DFT results

MgO, complex of an O-site vacancy and Mg-site B, Cs geometry, charge q = +2 by PBEsol at r2SCAN's lattice -> ⟨d(B–O)⟩ over 3 O neighbors of the defect B 1.414 angstrom